## antifluorite Mg2Ge (Fm-3m), (111) surface, 14.7 Å film
DFT (PBEsol) results
γ_surf: 0.65 J m-2

## TaVO4 (Cmmm, orthorhombic), (010) face, d_slab = 6.7 Å
PET-OMat-S (machine-learned potential) results
γ_surf: 0.47 J m-2

## tritantalum pentanitride (Ta3N5) (Cmcm, orthorhombic), (001) face, d_slab = 15.4 Å
optB88-vdW results
remark: doubtful: it includes the strain energy of another functional's geometry
γ_surf: 1.90 J m-2

## trilithium arsenide (Li3As) (Fm-3m, cubic), (110) face, d_slab = 19.5 Å
TPSS results
remark: doubtful: it includes the strain energy of another functional's geometry
γ_surf: 0.70 J m-2

## FeB-type titanium monosilicide (Pnma, orthorhombic), (100) face, d_slab = 9.7 Å
DFT (PBE) results
remark: doubtful: it includes the strain energy of another functional's geometry
γ_surf: 2.37 J m-2

## Sc2InN3 (Immm, orthorhombic), (001) face, d_slab = 4.8 Å
PET-OMAD-S (machine-learned potential) results
γ_surf: 3.02 J m-2

## iron monoboride (FeB) (Cmcm, orthorhombic), (001) face, d_slab = 8.8 Å
PET-OMat-S (machine-learned potential) results
γ_surf: 3.03 J m-2

## hafnium(IV) silicate (HfSiO4) (Cmmm, orthorhombic), (010) face, d_slab = 9.8 Å
rSCAN results
remark: doubtful: it includes the strain energy of another functional's geometry
γ_surf: 1.67 J m-2

## antifluorite potassium monoxide (Fm-3m, cubic), (110) face, d_slab = 4.5 Å
MACE-MPA-0 (machine-learned potential) results
γ_surf: 0.25 J m-2

## orthorhombic platinum monosilicide, (010) face, d_slab = 7.3 Å
PET-OMat-S (machine-learned potential) results
γ_surf: 1.40 J m-2

## alpha-cristobalite GeO2 (P41212), (001) surface, 7.2 Å film
PET-MAD-S 1.6 (machine-learned potential) results
γ_surf: 1.66 J m-2

## chalcopyrite magnesium silicon nitride, (110) face, d_slab = 4.9 Å
DFT (PBE) results
γ_surf: 2.02 J m-2

## NiSbS (P213), (001) surface, 6.0 Å film
DFT (PBE) results
γ_surf: 0.46 J m-2

## cubic tantalum(IV) carbide, (001) face, d_slab = 6.7 Å
DFT (LDA) results
remark: doubtful: it includes the strain energy of another functional's geometry
γ_surf: 2.01 J m-2
experiment: TaC (phase not stated): mean surface energy = 1.29 J/m² (1373 K)

## Ni2Cu3 (I4/mmm), (110) surface, 7.0 Å film
DFT (PBE) results
remark: doubtful: it includes the strain energy of another functional's geometry
γ_surf: 2.10 J m-2

## Rb2PdC2 (P-3m1, trigonal), (11-20) face, d_slab = 8.0 Å
DFT (PBEsol) results
γ_surf: 0.35 J m-2

## Pt (Fm-3m), (001) surface, 15.7 Å film
EAM (force field) results
γ_surf: 1.65 J m-2
experiment: Pt (Fm-3m): mean surface energy = 2.28 J/m² (polycrystal)

## ordered Ge0.5Si0.5O2 (C2221, orthorhombic), (110) face, d_slab = 15.2 Å
PW91 results
remark: doubtful: it includes the strain energy of another functional's geometry
γ_surf: 0.90 J m-2

## LaMn2Si2 (I4/mmm), (101) surface, 3.8 Å film
PET-OMat-S (machine-learned potential) results
γ_surf: 1.70 J m-2

## ScInS3 (Cm, monoclinic), (010) face, d_slab = 5.7 Å
PET-OMat-S (machine-learned potential) results
γ_surf: 0.42 J m-2

## TiNbRu4Al2 (R-3m), (10-10) surface, 6.2 Å film
DFT (r2SCAN) results
remark: doubtful: it includes the strain energy of another functional's geometry
γ_surf: 2.96 J m-2

## Si2CGe (R3m, rhombohedral), (11-20) face, d_slab = 3.4 Å
DFT (PBE) results
γ_surf: 0.43 J m-2

## CuH2 (P42/mnm, tetragonal), (100) face, d_slab = 6.3 Å
PET-MAD-S 1.6 (machine-learned potential) results
γ_surf: 0.31 J m-2

## Zn6TeS2Se3 (C2, monoclinic), (100) face, d_slab = 6.0 Å
RPBE results
remark: doubtful: it includes the strain energy of another functional's geometry
γ_surf: 0.35 J m-2